First-principles data

LAK on r2SCAN geometries run on amorphous In-Ga oxide (In:Ga = 1:1), O atom (bonded to 2 In and 1 Ga at 1.92 to 2.15 Å), defect-free, quenched sample 6 (remark: such values missed their lab check; a learned potential made the glass) finished: ¹⁷O C_Q = 3.57 MHz
LAK on r2SCAN geometries run on amorphous mixed oxide of indium, gallium and zinc in the atomic proportions 2:1:3, O atom (bonded to 1 In, 1 Ga and 2 Zn; 3.50 Å from the defect) at two interstitial H from a split H2 (charge 0; as one H on metal and a hydroxyl; the metals nearest to either H are Zn at 1.7 Å, Zn at 1.8 Å, Zn at 2.2 Å, In at 2.6 Å and In at 2.8 Å) (remark: such values missed their lab check; a learned potential made the glass; the sign means little, as η is near 1) finished: ¹⁷O C_Q = -1.88 MHz
HSE06 on r2SCAN geometries run on amorphous mixed oxide of indium, gallium and zinc in the atomic proportions 2:1:1, O atom (neighbours Ga at 1.80 Å (which has 4 O), Ga at 1.89 Å (5 O), In at 2.13 Å (6 O); 3.46 Å from the defect) at an O vacancy holding one H (charge +1; as H on metal; the missing O was bonded to 1 In, 2 Ga and 1 Zn; nearest metals Ga at 1.8 Å, Zn at 1.8 Å, In at 2.2 Å, Ga at 2.9 Å and In at 3.7 Å) (remark: such values missed their lab check; a learned potential made the glass) finished: ¹⁷O C_Q = 4.63 MHz, asymmetry η_Q of the quadrupole coupling tensor = 0.57
r2SCAN with semicore states run on a-InGaO (In:Ga = 1:5), O atom (bonded to 1 In and 2 Ga at 1.79 to 2.16 Å), defect-free, melt-quenched sample 4 (remark: such values missed their lab check; a learned potential made the glass) finished: ¹⁷O C_Q = 5.12 MHz
r²SCAN run on amorphous mixed oxide of indium, gallium and zinc in the atomic proportions 3:2:1, O atom (bonded to 1 In, 1 Ga and 1 Zn; 3.67 Å from the defect) at interstitial H (charge -1; as H on metal; nearest metals Ga at 1.5 Å, In at 2.3 Å, Ga at 3.4 Å, Ga at 3.7 Å and Zn at 3.8 Å) (remark: such values missed their lab check; a learned potential made the glass; usually not the lowest form at this charge; includes a lasting rearrangement of the glass) finished: ¹⁷O C_Q = 6.16 MHz, asymmetry η_Q of the quadrupole coupling tensor = 0.33
r²SCAN run on a-GaZnO (Ga:Zn = 2:1), O atom (neighbours Ga at 1.83 Å (which has 4 O), Ga at 1.84 Å (4 O), Zn at 1.94 Å (4 O); 2.25 Å from the defect) at an O vacancy (charge 0; the missing O was bonded to 2 Ga and 1 Zn; nearest metals Ga at 1.4 Å, Ga at 1.7 Å, Zn at 2.3 Å, Ga at 3.1 Å and Ga at 3.1 Å) (remark: such values missed their lab check; a learned potential made the glass) finished: ¹⁷O C_Q = 5.65 MHz, asymmetry η_Q of the quadrupole coupling tensor = 0.47
LAK on r2SCAN geometries run on amorphous In-Ga-Zn oxide (In:Ga:Zn = 5:1:6), O atom (bonded to 1 In and 3 Zn at 1.96 to 2.14 Å), defect-free, quenched sample 7 (remark: such values missed their lab check; a learned potential made the glass) finished: ¹⁷O C_Q = 2.54 MHz
LAK on r2SCAN geometries run on a-GaZnO (Ga:Zn = 1:2), O atom (bonded to 1 Ga and 3 Zn at 1.87 to 2.12 Å), defect-free, melt-quenched sample 4 (remark: such values missed their lab check; a learned potential made the glass; the sign means little, as η is near 1) finished: ¹⁷O C_Q = 4.99 MHz
HSE06 on r2SCAN geometries run on amorphous mixed oxide of indium, gallium and zinc in the atomic proportions 1:4:1, O atom (bonded to 3 Ga; 3.75 Å from the defect) at interstitial H (charge -1; as H on metal; nearest metals Ga at 1.7 Å, Zn at 1.8 Å, Ga at 2.8 Å, Ga at 3.0 Å and Ga at 3.1 Å) (remark: such values missed their lab check; a learned potential made the glass; usually not the lowest form at this charge) finished: ¹⁷O C_Q = 6.15 MHz
LAK on r2SCAN geometries run on a-InZnO (In:Zn = 1:5), O atom (bonded to 4 Zn at 1.92 to 2.18 Å), defect-free, melt-quenched sample 5 (remark: such values missed their lab check; a learned potential made the glass) finished: ¹⁷O C_Q = 4.77 MHz
r2SCAN with semicore states run on a-GaZnO (Ga:Zn = 1:5), O atom (bonded to 4 Zn at 1.90 to 2.06 Å), defect-free, melt-quenched sample 5 (remark: such values missed their lab check; a learned potential made the glass) finished: ¹⁷O C_Q = 2.95 MHz
r²SCAN run on Ga₂O₃ in the amorphous phase, O atom (bonded to 3 Ga; 3.74 Å from the defect) at interstitial H (charge +1; as a hydroxyl; nearest metals Ga at 2.4 Å, Ga at 2.5 Å, Ga at 2.7 Å, Ga at 3.0 Å and Ga at 3.5 Å) (remark: such values missed their lab check; a learned potential made the glass; includes a lasting rearrangement of the glass) finished: ¹⁷O C_Q = 2.74 MHz, asymmetry η_Q of the quadrupole coupling tensor = 0.43
LAK on r2SCAN geometries run on amorphous mixed oxide of indium, gallium and zinc in the atomic proportions 5:1:3, O atom (bonded to 4 In; to 3 In without the defect; 3.98 Å from the defect) at an O vacancy holding one H (charge -1; as H on metal; the missing O was bonded to 3 In and 1 Zn; nearest metals In at 1.6 Å, In at 2.0 Å, Zn at 2.1 Å, In at 2.7 Å and In at 3.4 Å) (remark: such values missed their lab check; a learned potential made the glass; it may ionize in a larger cell; metals trap two of the electrons, and in HSE06 such forms are almost never as stable as charge +1) finished: ¹⁷O C_Q = 3.18 MHz
r²SCAN run on amorphous mixed oxide of indium, gallium and zinc in the atomic proportions 2:3:1, O atom (neighbours Ga at 1.83 Å (which has 4 O), In at 2.12 Å (4 O), In at 2.13 Å (4 O); 2.69 Å from the defect) at an O vacancy (charge 0; the missing O was bonded to 3 In; nearest metals In at 1.4 Å, In at 2.1 Å, In at 2.2 Å, Ga at 3.1 Å and Zn at 3.3 Å) (remark: such values missed their lab check; a learned potential made the glass) finished: ¹⁷O C_Q = 5.36 MHz, asymmetry η_Q of the quadrupole coupling tensor = 0.60
r2SCAN with semicore states run on a-InGaO (In:Ga = 2:1), O atom (bonded to 3 In and 1 Ga at 1.83 to 2.45 Å), defect-free, melt-quenched sample 7 (remark: such values missed their lab check; a learned potential made the glass) finished: ¹⁷O C_Q = 2.82 MHz
LAK on r2SCAN geometries run on a-InZnO (In:Zn = 5:1), O atom (neighbours In at 2.01 Å (which has 5 O), In at 2.02 Å (6 O), In at 2.08 Å (6 O); 2.73 Å from the defect) at interstitial H (charge -1; as H on metal; nearest metals In at 1.9 Å, In at 1.9 Å, In at 3.1 Å, In at 3.3 Å and Zn at 3.4 Å) (remark: such values missed their lab check; a learned potential made the glass; usually not the lowest form at this charge) finished: ¹⁷O C_Q = 4.26 MHz, asymmetry η_Q of the quadrupole coupling tensor = 0.06